With r²SCAN+rVV10, we obtain for a-As5Se46Te49 (remark: a learned potential made the glass) a mean Born charge (As) of 1.86 e, a mean Born charge (Se) of -0.85 e and a mean Born charge (Te) of 0.65 e.
Calculations on a-Si0.79Mg0.21OxNy (N/(N+O) = 0.16) with r²SCAN+rVV10 (remark: a learned potential made the glass) yield a mean Born charge (Mg) of 2.03 e, a mean Born charge (N) of -2.01 e, a mean Born charge (O) of -1.71 e and a mean Born charge (Si) of 3.15 e.
Calculations on a-Si0.89Ba0.11O1.89 with r²SCAN+rVV10 (remark: a learned potential made the glass) yield a mean Born charge (Ba) of 2.56 e, a mean Born charge (O) of -1.65 e and a mean Born charge (Si) of 3.18 e.
With r²SCAN+rVV10, we obtain for a-Nb0.93Si0.07O2.465 (remark: a learned potential made the glass) a mean Born charge (Nb) of 6.23 e, a mean Born charge (O) of -2.47 e and a mean Born charge (Si) of 4.36 e.
With r²SCAN+rVV10, we obtain for a-Ge36S50Se14 (remark: a learned potential made the glass) a mean Born charge (Ge) of 2.48 e, a mean Born charge (S) of -1.46 e and a mean Born charge (Se) of -1.20 e.
Calculations on a-Zn0.38Ga0.35In0.27O1.31 with r²SCAN+rVV10 (remark: a learned potential made the glass) yield a mean Born charge (Ga) of 2.90 e, a mean Born charge (In) of 3.19 e, a mean Born charge (O) of -2.04 e and a mean Born charge (Zn) of 2.14 e.
Calculations on a-Si0.5B0.3P0.2O1.95 with r²SCAN+rVV10 (remark: a learned potential made the glass) yield a mean Born charge (B) of 2.32 e, a mean Born charge (O) of -1.56 e, a mean Born charge (P) of 3.44 e and a mean Born charge (Si) of 3.31 e.
Calculations on amorphous Si74Al26 oxide with r²SCAN+rVV10 (remark: a learned potential made the glass; the cells have voids) yield a mean Born charge (Al) of 2.64 e, a mean Born charge (O) of -1.62 e and a mean Born charge (Si) of 3.17 e.
Calculations on amorphous Ge25Se55Te20 with r²SCAN+rVV10 (remark: a learned potential made the glass) yield a mean Born charge (Ge) of 2.42 e, a mean Born charge (Se) of -1.19 e and a mean Born charge (Te) of 0.28 e.
With r²SCAN+rVV10, we obtain for a-Ge6In20Sb21Se53 (remark: a learned potential made the glass) a mean Born charge (Ge) of 2.38 e, a mean Born charge (In) of 3.25 e, a mean Born charge (Sb) of 2.13 e and a mean Born charge (Se) of -2.30 e.
With r²SCAN+rVV10, we obtain for a-Ti0.51Mg0.49O1.51 (remark: a learned potential made the glass) a mean Born charge (Mg) of 2.20 e, a mean Born charge (O) of -2.27 e and a mean Born charge (Ti) of 4.60 e.
Calculations on a-Si0.75Zr0.25OxNy (N/(N+O) = 0.59) with r²SCAN+rVV10 (remark: a learned potential made the glass) yield a mean Born charge (N) of -2.52 e, a mean Born charge (O) of -2.16 e, a mean Born charge (Si) of 3.34 e and a mean Born charge (Zr) of 4.60 e.
Calculations on a-Ta0.65Al0.35O2.15 with r²SCAN+rVV10 (remark: a learned potential made the glass) yield a mean Born charge (Al) of 3.18 e, a mean Born charge (O) of -2.27 e and a mean Born charge (Ta) of 5.83 e.
Calculations on a-Sn0.55Ga0.29Al0.16O1.775 with r²SCAN+rVV10 (remark: a learned potential made the glass) yield a mean Born charge (Al) of 2.98 e, a mean Born charge (Ga) of 3.08 e, a mean Born charge (O) of -2.02 e and a mean Born charge (Sn) of 4.03 e.
Calculations on amorphous Si oxynitride with 42% N with r²SCAN+rVV10 (remark: a learned potential made the glass; the cells have voids) yield a mean Born charge (N) of -2.11 e, a mean Born charge (O) of -1.79 e and a mean Born charge (Si) of 3.20 e.
With r²SCAN+rVV10, we obtain for a-B0.53Si0.41P0.06O1.765 (remark: a learned potential made the glass; the cells have voids) a mean Born charge (B) of 2.27 e, a mean Born charge (O) of -1.56 e, a mean Born charge (P) of 3.35 e and a mean Born charge (Si) of 3.28 e.
With r²SCAN+rVV10, we obtain for a-Si0.86Ca0.08B0.06OxNy (N/(N+O) = 0.35) (remark: a learned potential made the glass) a mean Born charge (B) of 2.05 e, a mean Born charge (Ca) of 2.39 e, a mean Born charge (N) of -2.09 e, a mean Born charge (O) of -1.78 e and a mean Born charge (Si) of 3.17 e.
With r²SCAN+rVV10, we obtain for a-Ti0.57Nb0.43O2.215 (remark: a learned potential made the glass) a mean Born charge (Nb) of 6.44 e, a mean Born charge (O) of -2.60 e and a mean Born charge (Ti) of 5.29 e.
Calculations on amorphous In65Zn18Ga11Si6 oxide with r²SCAN+rVV10 (remark: a learned potential made the glass) yield a mean Born charge (Ga) of 3.02 e, a mean Born charge (In) of 3.24 e, a mean Born charge (O) of -2.10 e, a mean Born charge (Si) of 3.33 e and a mean Born charge (Zn) of 2.15 e.
With r²SCAN+rVV10, we obtain for amorphous Ta64Zr26Al10 oxide (remark: a learned potential made the glass) a mean Born charge (Al) of 3.27 e, a mean Born charge (O) of -2.46 e, a mean Born charge (Ta) of 6.02 e and a mean Born charge (Zr) of 5.42 e.
Calculations on a-Hf0.59Al0.29Zr0.12O1.855 with r²SCAN+rVV10 (remark: a learned potential made the glass) yield a mean Born charge (Al) of 3.00 e, a mean Born charge (Hf) of 4.90 e, a mean Born charge (O) of -2.35 e and a mean Born charge (Zr) of 4.91 e.
Calculations on a-Si0.62Ca0.38OxNy (N/(N+O) = 0.18) with r²SCAN+rVV10 (remark: a learned potential made the glass) yield a mean Born charge (Ca) of 2.37 e, a mean Born charge (N) of -2.16 e, a mean Born charge (O) of -1.84 e and a mean Born charge (Si) of 3.10 e.
With r²SCAN+rVV10, we obtain for amorphous As44Sb17Si9Se30 (remark: a learned potential made the glass) a mean Born charge (As) of -0.01 e, a mean Born charge (Sb) of 1.91 e, a mean Born charge (Se) of -1.72 e and a mean Born charge (Si) of 2.27 e.
With r²SCAN+rVV10, we obtain for a-Zr0.35Te0.65O2 (remark: a learned potential made the glass) a mean Born charge (O) of -2.27 e, a mean Born charge (Te) of 4.14 e and a mean Born charge (Zr) of 5.35 e.
With r²SCAN+rVV10, we obtain for a-Si0.6B0.22Al0.18OxNy (N/(N+O) = 0.41) (remark: a learned potential made the glass) a mean Born charge (Al) of 2.72 e, a mean Born charge (B) of 2.08 e, a mean Born charge (N) of -2.10 e, a mean Born charge (O) of -1.78 e and a mean Born charge (Si) of 3.19 e.
With r²SCAN+rVV10, we obtain for a-Si0.58N0.42 (mass density 2.467 g cm⁻³) (remark: a learned potential made the glass) a mean Born charge (N) of -2.92 e and a mean Born charge (Si) of 2.11 e.
With r²SCAN+rVV10, we obtain for a-Ta0.5Ti0.32Bi0.18O2.16 (remark: a learned potential made the glass) a mean Born charge (Bi) of 4.56 e, a mean Born charge (O) of -2.63 e, a mean Born charge (Ta) of 6.38 e and a mean Born charge (Ti) of 5.06 e.
Calculations on a-Hf0.83Zr0.17O2 with r²SCAN+rVV10 (remark: a learned potential made the glass) yield a mean Born charge (Hf) of 5.04 e, a mean Born charge (O) of -2.52 e and a mean Born charge (Zr) of 5.10 e.
Calculations on a-Ge18In16S29Se37 with r²SCAN+rVV10 (remark: a learned potential made the glass) yield a mean Born charge (Ge) of 2.60 e, a mean Born charge (In) of 2.96 e, a mean Born charge (S) of -1.73 e and a mean Born charge (Se) of -1.25 e.
With r²SCAN+rVV10, we obtain for a-Hf0.74Ti0.14La0.12O1.94 (remark: a learned potential made the glass) a mean Born charge (Hf) of 4.98 e, a mean Born charge (La) of 4.41 e, a mean Born charge (O) of -2.52 e and a mean Born charge (Ti) of 4.68 e.
With r²SCAN+rVV10, we obtain for amorphous Zr47Al31Hf11Y11 oxide (remark: a learned potential made the glass) a mean Born charge (Al) of 2.97 e, a mean Born charge (Hf) of 4.89 e, a mean Born charge (O) of -2.35 e, a mean Born charge (Y) of 3.89 e and a mean Born charge (Zr) of 4.93 e.
Calculations on amorphous B46H29C15N10 at 1.851 g/cm³ with r²SCAN+rVV10 (remark: a learned potential made the glass) yield a mean Born charge (B) of 0.84 e, a mean Born charge (C) of -1.19 e, a mean Born charge (H) of -0.05 e and a mean Born charge (N) of -2.04 e.